Simulation summary

When adsorbed N(CH$_{3}$)$_{3}$ on Al/Co-terminated CoAl(110) is calculated with rev-vdW-DF2, the smallest bond length between N of the adsorbate and Al of the surface is 2.24 Å and the C–N bond length in the adsorbate is 1.48 Å.
When the F adatom defect in free-standing monolayer MoTe$_{2}$ (2H phase) is calculated with HSE06 hybrid DFT (remark: not checked against measurements), the E$_{form}$ (neutral, from F$_{2}$ gas) is -1.15 eV.
When gaseous Cu(acac)(OH2) (name: (acetylacetonato)(aqua)copper) is calculated with ωB97M-V//ωB97X-D3(BJ) (remark: a structure keeps a stray imaginary mode), the ΔE for cation relaxation from the neutral equilibrium structure is -0.67 eV.
We ran B3LYP-D4/C-PCM on the transition state in the aqueous cleavage of the Ge-H bond of GeH2(SiH3)-H (a cluster model of SiGe) by F⁻ (3 further explicit waters, etchant at 1 mol/L, direct path with no adduct; at this point: Ge-F forms, Ge-H breaks and H transfer) and found that its length of the Ge–H bond to the leaving group is 2.185 Å, its absolute value of the imaginary frequency is 477 cm-1, its bond-forming Ge–F distance is 1.893 Å and its bond angle between the attacking and departing groups is 177 °.
We ran r2SCAN meta-GGA on an O atom (bonded to 1 In, 2 Ga and 1 Zn; 2.65 Å from the defect) at an O vacancy holding two H (charge +2; as one H on metal and a hydroxyl; the missing O was bonded to 2 Ga and 1 Zn; nearest metals Ga at 2.0 Å, Zn at 2.1 Å, Ga at 2.5 Å, Ga at 3.1 Å and In at 3.4 Å) in amorphous InGaZnO4 (remark: such values missed their lab check; a learned potential made the glass) and found that its C_Q(¹⁷O) is 3.22 MHz and its EFG asymmetry parameter η is 0.55.
When a C atom (bonded to 3 H and N; one of 6 alike) of intact adsorbed ZrCp(NMe2)3 on bare Ir(111) (coverage 0.98 per nm²) is calculated with RPBE ΔSCF on r2SCAN+rVV10 geometries (remark: its lab check passed, but had no case like this; at best metastable, as a reacted form is lower), the BE(C 1s) relative to the Fermi edge with single-line experimental calibration is 285.23 eV.
We ran rev-vdW-DF2 on CH$_{3}$CHO on the (0001) surface of ruthenium and found that its smallest bond length between C of the adsorbate and Ru of the surface is 2.15 Å, its smallest bond length between O of the adsorbate and Ru of the surface is 2.14 Å, its longest intra-adsorbate C-H bond length is 1.11 Å, its length of the C–C bond in the adsorbed state is 1.51 Å and its C–O bond length in the adsorbate is 1.42 Å.
We ran PBE0-D3(BJ)//ωB97X-D3(BJ) on gaseous WCp(CO)2 (name: dicarbonyl(cyclopentadienyl)tungsten) (remark: not checked against measurements; a ground state's spin is unsure) and found that its IE_v is 7.25 eV, its adiabatic IE is 6.92 eV, its vertical electron affinity (VEA) is 1.45 eV, its EA_ad is 1.65 eV and its negative-ion vertical detachment energy is 1.81 eV.
We ran r2SCAN+rVV10 on a ferroelectric Pca2_1 Hf$_{0.5}$Zr$_{0.5}$O$_{2}$(001) film sandwiched between Pt(110) electrodes under short-circuit conditions (8 cation planes thick, ordered alloy, fcc Pt strained to fit the film, abrupt single-domain model, polarization counted from cubic fluorite, polarized from bottom to top, with one O moved from the film's outermost layer into the electrode at the top interface, one per 79 Å², neutral cell, planes counted from the interface that the polarization points away from) (remark: not checked against measurements; the electrode is strained by up to 5.7%; an electrode reconstructed; the defect is spread over several sites) and found that its defect-induced Δ(E$_{band}$ − E$_{F}$) in cation plane 7 is -0.25 eV and its defect-induced Δ(E$_{band}$ − E$_{F}$) in cation plane 8 is -0.20 eV.
We ran r2SCAN+rVV10 on an inhibitor layer of 1,2,4-triazole (bound by triazole + OH* → C2H2N3* + H2O) on amorphous HfO2 with 6.7 OH per nm² (1.19 nm² cell) (remark: this method missed its lab check on layers' densities and losses; one patch of a glass that a learned potential made) and found that its saturation coverage, until sites run out or further molecules gain over 0.8 eV less than the first is 4.2 molecules per nm².
When the initial uptake of tetrakis(dimethylamido)hafnium after the inhibitor 3-hexyne (100 Pa; a layer with a one-molecule gap in each cell wherever it stays) on adsorbate-free C54-TiSi$_{2}$(001) with respect to amorphous HfO$_{2}$ with 6.7 surface OH groups/nm² (precursor at 10 Pa) is calculated with transition-state theory on rev-vdW-DF2//r2SCAN+rVV10 (no better than guessing on published processes) (remark: this method missed its lab check on sticking probabilities; first steps on ideal surfaces, not a film's selectivity; one patch of a glass that a learned potential made; the slab has a lower form; this approach missed its lab check on selectivity; uptake on TiSi2(001) is rough), the log10 of the uptake rate on TiSi$_{2}$(001) over that on HfO$_{2}$ at 150 °C is -6.4, the log10 of the uptake rate on TiSi$_{2}$(001) over that on HfO$_{2}$ at 250 °C is -7.3 and the log10 of the uptake rate on TiSi$_{2}$(001) over that on HfO$_{2}$ at 350 °C is -7.7.
When m-ZrO$_{2}$ (P21/c) (clamped to the polar phase's (001) plane at +1% biaxial strain, in its own lowest orientation) is calculated with r2SCAN+rVV10, the density is 5.813 g/cm^3 and the effective polar-mode frequency is 339 cm-1.
When the elementary step AlH$_{2}$I* → AlHI* + H* at the Al/Sc-terminated (111) surface of Al$_{3}$Sc is calculated with r2SCAN+rVV10//rev-vdW-DF2 (remark: the same calculation in rev-vdW-DF2 missed its lab check), the forward barrier E$_{a}$,fwd, referenced to the adsorbed reactant is 0.02 eV and the energy of the activated complex relative to the reactant in the gas phase is -2.03 eV.
When YPd2Si [Pnma] (r2SCAN structure, axes c < b < a) is calculated with r2SCAN + Boltzmann transport with a constant mean free path (remark: not checked against measurements), the orbital MR (B ⊥ I, Bλ = 100 T nm, three-axis average) is 2.4 %, the orbital MR (B ⊥ I, Bλ = 1000 T nm, three-axis average) is 64 %, the longitudinal orbital magnetoresistance Δρ/ρ at Bℓ = 100 T nm, averaged over three axes is 1.0 % and the longitudinal orbital magnetoresistance Δρ/ρ at Bℓ = 1000 T nm, averaged over three axes is 17 %.
When the gas-phase reaction GeMe2(OH)2 → GeMe2(OH) + OH is calculated with a collision-limit estimate on PBE0-D3(BJ) (remark: not checked against measurements), the log10 of an upper bound on the high-pressure rate constant in s⁻¹ at 200 °C is -29.4, the log10 of an upper bound on the high-pressure rate constant in s⁻¹ at 300 °C is -21.1 and the log10 of an upper bound on the high-pressure rate constant in s⁻¹ at 400 °C is -15.2.
When a free-standing (101) slab of polar orthorhombic (Pca21) Hf$_{0.5}$Zr$_{0.5}$O$_{2}$ with 4 cation layers (polar axis c, Hf and Zr in alternate planes, bare) is calculated with HSE06 on r2SCAN+rVV10 geometries (remark: not checked against measurements), the energy of the parent bulk crystal relative to the bulk monoclinic (P21/c) phase is 66.5 meV per cation and the electron potential energy in vacuum outside the positive polar surface minus that outside the negative one is -1.00 eV.